First-principles data

[DFT-r2SCAN] Sr2RhAg (P21/m): n(Rh 4d) per atom summed over filled states = 9.0, E_F-referenced center of mass of the occupied Rh 4d partial DOS = -1.15 eV, n(Ag 4d) per atom summed over filled states = 9.9, E_F-referenced center of mass of the occupied Ag 4d partial DOS = -4.83 eV
[r2SCAN+rVV10] C4H10BaN8O6 (P-1): n(N 2p) per atom summed over filled states = 3.3, centroid of the occupied N 2p PDOS (E_VBM = 0) = -4.92 eV, n(H 1s) per atom summed over filled states = 0.4, centroid of the occupied H 1s PDOS (E_VBM = 0) = -7.54 eV
[DFT-r2SCAN] La6IrIn3 (Pnnm): n(In 5s) per atom summed over filled states = 1.2, E_F-referenced center of mass of the occupied In 5s partial DOS = -5.20 eV, n(In 5p) per atom summed over filled states = 2.1, E_F-referenced center of mass of the occupied In 5p partial DOS = -1.17 eV
[r2SCAN+rVV10] PdSiTe4 (Cmc21): n(Pd 4d) per atom summed over filled states = 9.1, E_F-referenced center of mass of the occupied Pd 4d partial DOS = -4.28 eV, n(Si 3p) per atom summed over filled states = 2.5, n(Te 5s) per atom summed over filled states = 1.9, E_F-referenced center of mass of the occupied Te 5s partial DOS = -11.94 eV, n(Te 5p) per atom summed over filled states = 4.1
[DFT-r2SCAN] IrZnIn2 (P63/mmc): n(In 5p) per atom summed over filled states = 2.4, E_F-referenced center of mass of the occupied In 5p partial DOS = -4.21 eV
[DFT-r2SCAN] CsLiTiF6 (Pbcn): n(Cs 5p) per atom summed over filled states = 6.0, centroid of the occupied Cs 5p PDOS (E_VBM = 0) = -3.61 eV, n(Ti 3d) per atom summed over filled states = 1.7, centroid of the occupied Ti 3d PDOS (E_VBM = 0) = -2.41 eV, n(F 2p) per atom summed over filled states = 5.6, centroid of the occupied F 2p PDOS (E_VBM = 0) = -1.24 eV
[DFT-r2SCAN] Pd2Au8In (C2/m): n(Pd 4d) per atom summed over filled states = 9.5, E_F-referenced center of mass of the occupied Pd 4d partial DOS = -2.20 eV, n(Au 5d) per atom summed over filled states = 9.7, E_F-referenced center of mass of the occupied Au 5d partial DOS = -4.45 eV, n(In 5s) per atom summed over filled states = 1.3, E_F-referenced center of mass of the occupied In 5s partial DOS = -6.45 eV
[DFT-r2SCAN] Sr2IrPdGa4 (Amm2): n(Ga 4p) per atom summed over filled states = 2.3, E_F-referenced center of mass of the occupied Ga 4p partial DOS = -2.81 eV
[DFT-r2SCAN] YBi2Cu2O4Se2 (I4/mmm): n(Cu 3d) per atom summed over filled states = 9.7, E_F-referenced center of mass of the occupied Cu 3d partial DOS = -2.41 eV, n(O 2p) per atom summed over filled states = 5.0, E_F-referenced center of mass of the occupied O 2p partial DOS = -3.68 eV, n(Se 4p) per atom summed over filled states = 4.8, E_F-referenced center of mass of the occupied Se 4p partial DOS = -3.23 eV
[r2SCAN+rVV10] Ba8GeN2 (C2/m): n(N 2p) per atom summed over filled states = 4.7, E_F-referenced center of mass of the occupied N 2p partial DOS = -2.00 eV
[r2SCAN+rVV10] Ra5TeS4 (C2/m): n(Te 5s) per atom summed over filled states = 1.9, centroid of the occupied Te 5s PDOS (E_VBM = 0) = -9.09 eV, n(Te 5p) per atom summed over filled states = 5.4, centroid of the occupied Te 5p PDOS (E_VBM = 0) = -0.65 eV, n(S 3p) per atom summed over filled states = 5.5, centroid of the occupied S 3p PDOS (E_VBM = 0) = -1.09 eV
[r2SCAN+rVV10] Ba3Te2F2 (C2/m): n(F 2p) per atom summed over filled states = 5.7, centroid of the occupied F 2p PDOS (E_VBM = 0) = -5.17 eV
[DFT-r2SCAN] PbHgF6 (R-3): n(Pb 6s) per atom summed over filled states = 0.8, centroid of the occupied Pb 6s PDOS (E_VBM = 0) = -6.73 eV, n(Pb 6p) per atom summed over filled states = 0.6, centroid of the occupied Pb 6p PDOS (E_VBM = 0) = -3.26 eV, n(Hg 5d) per atom summed over filled states = 9.9, centroid of the occupied Hg 5d PDOS (E_VBM = 0) = -3.24 eV
[DFT-r2SCAN] CuSi3P4 (Fmm2): n(Cu 3d) per atom summed over filled states = 9.7, E_F-referenced center of mass of the occupied Cu 3d partial DOS = -3.98 eV, n(Si 3p) per atom summed over filled states = 2.5, n(P 3p) per atom summed over filled states = 3.8, E_F-referenced center of mass of the occupied P 3p partial DOS = -5.36 eV
[DFT-r2SCAN] RhPdCuSb (F-43m): n(Sb 5s) per atom summed over filled states = 1.5, E_F-referenced center of mass of the occupied Sb 5s partial DOS = -11.00 eV, n(Sb 5p) per atom summed over filled states = 3.3, E_F-referenced center of mass of the occupied Sb 5p partial DOS = -5.02 eV
[r2SCAN+rVV10] C28H32N16 (P-1): n(C 2p) per atom summed over filled states = 2.9, centroid of the occupied C 2p PDOS (E_VBM = 0) = -4.67 eV, n(H 1s) per atom summed over filled states = 0.7, centroid of the occupied H 1s PDOS (E_VBM = 0) = -4.94 eV, n(N 2p) per atom summed over filled states = 3.1, centroid of the occupied N 2p PDOS (E_VBM = 0) = -4.34 eV
[DFT-r2SCAN] Zr12Zn3In (P4/mmm): n(Zr 4d) per atom summed over filled states = 3.2, E_F-referenced center of mass of the occupied Zr 4d partial DOS = -1.35 eV, n(Zn 3d) per atom summed over filled states = 9.9, E_F-referenced center of mass of the occupied Zn 3d partial DOS = -6.74 eV, n(In 5s) per atom summed over filled states = 1.1, E_F-referenced center of mass of the occupied In 5s partial DOS = -6.29 eV
[r2SCAN+rVV10] SrGa2Br6 (R3): n(Ga 4s) per atom summed over filled states = 1.1, centroid of the occupied Ga 4s PDOS (E_VBM = 0) = -6.25 eV, n(Ga 4p) per atom summed over filled states = 1.7, n(Br 4p) per atom summed over filled states = 5.4, centroid of the occupied Br 4p PDOS (E_VBM = 0) = -2.04 eV
[DFT-r2SCAN] Tl2HfSi2O7 (P21/m): n(Si 3p) per atom summed over filled states = 0.9, centroid of the occupied Si 3p PDOS (E_VBM = 0) = -4.46 eV, n(O 2p) per atom summed over filled states = 5.1, centroid of the occupied O 2p PDOS (E_VBM = 0) = -2.53 eV
[DFT-r2SCAN] UIrB3 (P63/mmc): n(B 2p) per atom summed over filled states = 2.3, E_F-referenced center of mass of the occupied B 2p partial DOS = -4.19 eV
[r2SCAN+rVV10] Cd2SeS (P3m1): n(Cd 4d) per atom summed over filled states = 10, centroid of the occupied Cd 4d PDOS (E_VBM = 0) = -7.82 eV, n(Se 4p) per atom summed over filled states = 5.2, centroid of the occupied Se 4p PDOS (E_VBM = 0) = -1.93 eV, n(S 3p) per atom summed over filled states = 5.2, centroid of the occupied S 3p PDOS (E_VBM = 0) = -2.31 eV
[r2SCAN+rVV10] C11H14Ag2I3NS2 (P-1): n(H 1s) per atom summed over filled states = 0.6, centroid of the occupied H 1s PDOS (E_VBM = 0) = -5.81 eV, n(S 3p) per atom summed over filled states = 3.7, centroid of the occupied S 3p PDOS (E_VBM = 0) = -4.41 eV, n(I 5p) per atom summed over filled states = 5.5, centroid of the occupied I 5p PDOS (E_VBM = 0) = -1.50 eV
[r2SCAN+rVV10] LiTlCdBr4 (P21/m): n(Tl 6s) per atom summed over filled states = 2.0, centroid of the occupied Tl 6s PDOS (E_VBM = 0) = -3.31 eV, n(Tl 6p) per atom summed over filled states = 0.8, n(Cd 4d) per atom summed over filled states = 10, centroid of the occupied Cd 4d PDOS (E_VBM = 0) = -7.32 eV, n(Br 4p) per atom summed over filled states = 5.6
[DFT-r2SCAN] MnNi2Pt6 (C2/m): n(Mn 3d) per atom summed over filled states = 5.5, E_F-referenced center of mass of the occupied Mn 3d partial DOS = -2.90 eV, n(Ni 3d) per atom summed over filled states = 8.7, E_F-referenced center of mass of the occupied Ni 3d partial DOS = -2.15 eV, n(Pt 5d) per atom summed over filled states = 9.0, E_F-referenced center of mass of the occupied Pt 5d partial DOS = -3.53 eV